Computed values

crystal; space group; case; functional; remark; result
ruthenium monosilicide; #221; unsupported (111) film with a thickness of 0.76 nm, made, 9-layer slab, Si-terminated on both sides; PBEsol on rescaled r²SCAN geometries; this method missed its lab check on elements' work functions; workfunction ϕ 5.11 eV
single Ru adatom on a pseudomorphic Pd bilayer on Ru(0001); -; -; RPBE; "not checked against measurements; the added element's arrangement is assumed"; hopping diffusion barrier E_hop along the lowest-barrier direction 0.074 eV
rutile SnO2; P42/mnm; Au on Sn's site, charge +1, no free-carrier scattering, 1e20 defects/cm³; PBEsol (partly with r²SCAN force constants) + T-matrix and Boltzmann transport; "the same calculation in r2SCAN missed its lab check on dopants that give free carriers; the defect's scattering is probably a little low"; "300 K lattice thermal conductivity k⊥c 27.7 W/m-K; κL ∥ c at room temperature 41.1 W/m-K"
4H-silicon carbide; #186; Nᵢ, 4H structure, spin-1/2 center with net charge +2 and roughly Cs symmetry; r²SCAN on HSE06 geometries; -; "total net spin on carbon atoms 0.39 electrons; total net spin on nitrogen atoms 0.45 electrons; total net spin on silicon atoms 0.17 electrons"
β-Ga2O3; C2/m; interstitial Ga, charge +2, spin 1/2, about Cs symmetry, nucleus: O with 3 Ga at 1.84 to 1.94 Å, 4.53 Å from the atom with the most spin, mean of 2 alike; HSE06; this charge is never the stable one; "principal component of A(¹⁷O) with the smallest absolute value -3.72 MHz; intermediate-magnitude principal value of the ¹⁷O hyperfine tensor -3.74 MHz; ¹⁷O principal hyperfine coupling constant (largest in magnitude) -4.60 MHz; A_iso^core(¹⁷O) 0.08 MHz"
polar Pca2₁ ZrO₂ containing Gd on 6.25% of cation sites together with compensating O-site vacancies on 1.56% of O sites; -; epitaxially strained to the (111) plane of the polar phase at -2% biaxial strain, in its own lowest-energy orientation, single Zr₃₀Gd₂O₆₃ SQS; PBEsol; "not checked against measurements; the best-oriented polar phase is strongly distorted"; "smallest pseudocubic lattice constant 5.076 Å; intermediate-length cell edge in the pseudocubic setting 5.122 Å; longest pseudocubic lattice constant 5.177 Å"
cyclo[CH₂CH₂CHCHCH](ads) on Al₃Ti(110), Al-terminated; -; -; rev-vdW-DF2; -; "shortest C–Al bond length between adsorbate and surface 2.20 Å; max. C-C bond length (adsorbate) 1.56 Å"
α-cristobalite SiO₂(101) terminated by 4.9 non-geminal single silanol groups per nm²; -; "reaction O-H* + Ir(EtCp)(cod) → O-Ir(cod)* + EtCpH (first ligand exchange; cod = 1,5-cyclooctadiene), 1.63 nm² slab cell"; HSE06-D3(BJ)//r²SCAN+rVV10; "r2SCAN+rVV10 missed its lab check on barriers; the saddle may be that of another motion"; "activation energy with respect to the adsorbed reactant 1.55 eV; ETS − E(separated reactants) 0.51 eV; Ea,rev (from adsorbed products) 0.46 eV; overall energy barrier including desorption (largest rise from any state to a later one) 2.54 eV"
isolated C⁰–Al⁰ atom pair; -; lowest electronic state found, positive when Al carries the partial positive charge; scalar-relativistic r²SCAN; -; "net electric dipole at a pair distance of 0.3 Å -2.00 D; net electric dipole at a pair distance of 0.35 Å 0.94 D; net electric dipole at a pair distance of 0.4 Å 1.44 D; net electric dipole at a pair distance of 0.45 Å 1.76 D; net electric dipole at a pair distance of 0.5 Å 1.93 D; net electric dipole at a pair distance of 0.6 Å 2.08 D"
dysprosium oxide; #206; Bᵢ; HSE06; "a lower state may be missing; a further charge may be stable; this method missed its lab check"; "maximum stable charge state 3 e; lowest stable charge state q -1 e"
gas-phase reaction e + GeH₂(OH) → GeH(OH) + H⁺ + 2e; -; -; r²SCAN-D4//ωB97X-D3(BJ); not checked against measurements; thermochemical threshold at 0 K 15.53 eV
adsorbate-free W(110); -; "Si atom (in SiH; bonded to H, and to 3 W of the surface) of reacted SiH4 (split into SiH3 (on W) and H (on W)), at a coverage of 0.88/nm²"; PBEsol ΔSCF on r²SCAN+rVV10 geometries; "its lab check passed, but had no case like this; other products may be lower"; Si 2p3/2 core-electron binding energy (CEBE) from EF on a scale anchored to one measured line 99.83 eV
indium aluminum arsenide In₃AlAs₄; #215; Cu(In), alloy with ordered site occupancies; HSE06; -; "nearest-neighbour Cu–As distance, charge state 0 2.39 Å; distance of the Cu atom from the lattice site, charge 0 0.05 Å; nearest-neighbour Cu–As distance, charge state -1 2.42 Å; distance of the Cu atom from the lattice site, charge -1 0.01 Å; nearest-neighbour Cu–As distance, charge state -2 2.40 Å; distance of the Cu atom from the lattice site, charge -2 0.01 Å"
a-InGaZnO (In:Ga:Zn = 1:3:2); -; O atom (bonded to 1 In, 2 Ga and 1 Zn at 1.84 to 2.41 Å), sample 2, generated by quenching, no defect introduced; r2SCAN; "such values missed their lab check; a learned potential made the glass"; "¹⁷O quadrupole coupling C_Q (eQV_zz/h) 4.12 MHz; electric field gradient asymmetry parameter 0.53"
gaseous SiHCl; -; name: chlorosilylene; ωB97M-V//ωB97X-D3(BJ); -; "Si 3p character of the orbital vacated on vertical ionization 39 %; Si 3s character of the orbital vacated on vertical ionization 24 %; Cl 3p character of the orbital vacated on vertical ionization 19 %; H 1s character of the orbital vacated on vertical ionization 15 %; root-mean-square orbital radius r_rms of the electron removed by vertical ionization 1.7 Å"
NH₃⁺ + Rh + 2e⁻ fragmentation channel of gas-phase Rh(NH₃) under electron ionization; -; -; ωB97M-V//ωB97X-D3(BJ); "not checked against measurements; a ground state's spin is unsure; an atom's spin-orbit lowering may be too small"; thermochemical threshold at 0 K 11.16 eV